Calculated properties

Ni3Ga2Al (P4/mmm) | v2-sregTM | calculated electronic band gap 0.00 eV
Zn2AuMg(100) surface (I-4m2, tetragonal), d_slab = 12.2 Å | AM05 | calculated electronic band gap 0.00 eV
Zr3PdNi3P4 (Pm) | HSE06 hybrid DFT | calculated electronic band gap 0.00 eV
CuNi4(110) surface (I4/m, tetragonal), d_slab = 7.8 Å | HSE06 hybrid DFT | calculated electronic band gap 0.00 eV
Nb5W4Al (P4/mmm) | HSE06 hybrid DFT | calculated electronic band gap 0.00 eV
ordered PdIn0.5Ga0.5(11-20) surface (P6_3/mmc, hexagonal), d_slab = 8.3 Å | rev-vdW-DF2 | calculated electronic band gap 0.00 eV
TaTi2Hf3N6 (C2/m, monoclinic) | HISS | calculated electronic band gap 0.00 eV
Ag5MgSr(100) surface (I-4m2, tetragonal), d_slab = 10.8 Å | HSE06 hybrid DFT | calculated electronic band gap 0.00 eV